Calculated properties

crystal, case, functional, remark, forward reaction barrier relative to the local minimum directly before the TS [eV], transition-state energy relative to the local minimum just after it on the reaction path [eV]
Cu(111) surface reaction AlH2(N(CH3)3) → AlH2 + N(CH3)3 (all species adsorbed), -, non-spin-polarized r2SCAN+rVV10//rev-vdW-DF2, the same calculation in rev-vdW-DF2 missed its lab check; these minima needn't be the lowest, 0.833, 0.198
elementary step C2H5* → CH3* + CH2* on the (10-12) surface of NbSi2, -, non-spin-polarized r2SCAN+rVV10//rev-vdW-DF2, the same calculation in rev-vdW-DF2 missed its lab check; these minima needn't be the lowest, 1.887, 0.663
splitting of SiHOC(CH3)(CHC(CH3)(O))* on Ru(10-11) into co-product adsorbates acetylacetonate (acac*) and SiH*, acac: acetylacetonate, non-spin-polarized r2SCAN+rVV10//rev-vdW-DF2 in VASP, the same calculation in rev-vdW-DF2 missed its lab check; these minima needn't be the lowest, 0.078, 0.265
the reaction Al(CH3)2ClF* → Al(CH3)ClF* + CH3* on Al3Ta(110), -, non-spin-polarized r2SCAN+rVV10//rev-vdW-DF2, the same calculation in rev-vdW-DF2 missed its lab check; these minima needn't be the lowest, 0.507, 1.079